surface reaction Me-amd(ads) + NH3(ads) → HMe-amd(ads) + NH2(ads) on Ru(0001), HMe-amd: N,N'-dimethylacetamidine, Me-amd: N,N'-dimethylacetamidinate | r2SCAN+rVV10//rev-vdW-DF2 (remark: not checked against measurements) | reaction energy (each species adsorbed separately) 0.17 eV
reaction SiH4* + Br* → SiH3* + HBr* on the Mo(111) surface | optB88-vdW//rev-vdW-DF2 (remark: not checked against measurements) | reaction energy (each species adsorbed separately) 0.88 eV